Computed values

| crystal | space group | system | theory | result |
|---|---|---|---|---|
| Mn₂VS₄ | C2/m | (110) surface, film thickness 9.2 Å | HSE06 | near-Fermi-level density of states (DOS, window half-width ≈ 0.2 eV) 0.223 states/eV per atom; spin polarisation near the Fermi level 100 %; maximum local spin moment 4.351 μ_B |
| Ti2Ni2Zn3 | R-3m | (0001) surface, 12.4 Å film | r²SCAN | near-Fermi-level density of states (DOS, window half-width ≈ 0.2 eV) 0.623 states/eV per atom |